First-principles data

| Crystal | System | Method | Remark | Result |
|---|---|---|---|---|
| Rh(111) (clean surface) | C atom (in C4H9S; bonded to 2 H and 2 C; one of 2 alike) of reacted BuSH (split into C4H9S (on Rh) and H (on Rh)), coverage 1.01 per nm² | PBEsol ΔSCF on r2SCAN+rVV10 geometries | not checked against measurements; other products may be lower | core-level C 1s binding-energy shift (relative to C bonded to 2 H and 2 C in gaseous BuSH, 1.52 and 1.53 Å from its heavy neighbours, after adding the adsorbate-free surface's work function) -1.13 eV |
| unsupported 6-cation-layer HfO2 (001) slab cleaved from the antipolar Pbca phase | indexed on a 10.0 × 5.2 × 5.0 Å cell, with 5 H2O taken up on each face per 52 Å² cell | one-shot HSE06 on r2SCAN+rVV10 orbitals and geometries | not checked against measurements; some molecules are loosely bound and turn easily; sensitive to the arrangement of H; the k-mesh can miss a band edge | average ionization potential of the two surfaces 6.92 eV; depth of the conduction band minimum below the vacuum level, averaged over both faces 0.92 eV; calculated energy gap (counting any surface states) 6.01 eV |
| the reaction SiHOH* → OH* + SiH* on Si-terminated tetragonal MoSi2(112) | - | optB88-vdW//rev-vdW-DF2 | not checked against measurements; the surface itself rearranges | ΔE of reaction with adsorbates at infinite separation -0.22 eV |
| underdense amorphous InGaZnO4 of density 5.53 g/cm³ | In atom (neighbours O at 2.04, 2.06, 2.07 and 2.12 Å; nearest metal Zn at 3.31 Å; 2.55 Å from the defect) at an O vacancy (charge +2; the missing O was bonded to 3 In and 1 Ga; nearest metals Ga at 2.1 Å, In at 2.4 Å, In at 2.4 Å, In at 2.6 Å and In at 3.1 Å) | HSE06 ΔSCF on r2SCAN geometries | not checked against measurements; a learned potential made the glass; without the cell's charged background, about 0.2 eV higher per unit of positive charge | In 3d core-level binding energy shift relative to the In average in the defect-free film 0.88 eV |
| Ru_6 cluster on the clean wurtzite ZnO(10-10) surface | unreacted with the surface | rev-vdW-DF2 | the same calculation in r2SCAN+rVV10 missed its lab check; the flat form isn't level | energy of the heaped or upright form less the flat-lying form -0.77 eV |
| initially bare NiAl(110), after adsorbing 26.0 O per nm² | reaction 1/2 O2(g) → O(surface), 0.92 nm² cell | rev-vdW-DF2//r2SCAN+rVV10 | r2SCAN+rVV10 missed its lab check; a rebuilt layer, which a real surface needn't reach | integral reaction energy at this coverage, averaged from zero coverage -3.94 eV; average reaction energy from 17.3 per nm² to this coverage -3.70 eV |
| interstitial O in a stack of amorphous Al2O3 between TaN(001) electrodes with 4.8 more O per nm² | 1.7 Å from the electrode's outer plane at interface 1, 8.0×10¹³ per cm² | LAK | one site in one model | electrons donated by the defect to the electrode (Bader) -1.05; oxygen Bader charge -1.37 e |
| CH3NCH2* → CH2NCH2* + H* on the Si-terminated NiSi2(111) surface | - | rev-vdW-DF2 | not checked against measurements | ΔE of reaction with adsorbates at infinite separation 0.17 eV |